First-principles data

Formula	Symmetry	Case	Theory	Remark	Result
ordered Hf0.75Zr0.25O2	I-42m	-	PBE	-	CBM effective mass 0.81 m0
CaPbP	P-6m2	-	MACE-MPA-0 (machine-learned potential)	without LO-TO splitting	ω_max(Γ) 155 cm⁻¹
CaHfNP	R3m	-	LDA	-	density of electronic states g(E) within roughly 0.2 eV on either side of the Fermi level 0.165 states/eV per atom; mean Fermi speed 5.669 10⁵ m/s
Mg2Zn2SSe3	P3m1	-	PBE0@PBE	-	calculated E_gap 3.65 eV
Ba3BAsO3	P6_3/mmc	-	PBE	-	formation energy from the elements -2.30 eV/atom
BaMgF2I2	Cm	-	r2SCAN	-	volume 27.8 Å³/atom
Al2TaNbO8	Cm	+0.75% biaxial strain in the (001) plane	WC	-	strain energy per atom 1.621 meV/atom; direction-averaged in-plane stress σ_ip (positive for tension) 2.824 GPa
SrPbSn2O6	P4/mmm	-	PBE	-	single-crystal elastic constant C33 267.9 GPa; single-crystal elastic constant C44 78.22 GPa; Hill-averaged Poisson ratio 0.257; longitudinal sound speed in the polycrystalline material 5.845 km/s; speed of sound (shear waves, polycrystal) 3.345 km/s; elastic Debye temperature θ_D 459.8 K
TaHfCN	R3m	-	WC	doubtful: it includes the strain energy of another functional's geometry	formation energy from the elements -1.24 eV/atom
Sr2ZrTiO6	P4mm	-	LDA+U	doubtful: it includes the strain energy of another functional's geometry	total-energy difference E − E_Amm2 -8.95 meV/atom
La2MnAlO6	P4/mmm	-	LDA	-	volume 10.6 Å³/atom
Ti2O3	P-31c	-	PBEsol	-	total magnetic moment per atom 0.01 μB/atom